With HSE06, as a correction to r²SCAN+rVV10, we obtain for the (102) facet of Cu1 Nd1 S2 [#14] (remark: about 0.8 eV more on a face of like energy; 4f levels left out) an ionization energy (HSE06) of 5.15 eV and a hybrid-functional (HSE06) electron affinity at the most stable facet of 3.10 eV.